Simulation summary

Calculations on monoclinic Ba3PdPt (No. 12) with DFT (r2SCAN) yield a Ba 5p orbital occupancy per atom of 6.0, a band center ε_5p − E_F of occupied Ba states of -14.04 eV, a Pd 4d orbital occupancy per atom of 9.7, a band center ε_4d − E_F of occupied Pd states of -2.43 eV, a Pt 5d orbital occupancy per atom of 9.5 and a band center ε_5d − E_F of occupied Pt states of -2.87 eV.